DFT results

- As₅ISr₈ (I4̄, tetragonal): r²SCAN+rVV10 atomic volume 30.8 Å3/atom